Calculated properties

Formula, Symmetry, Theory, Electronic density of states near the Fermi level (within about 0.4 eV) [states/eV per atom]
Sc3Rh2In4, P-6, N12, 0.558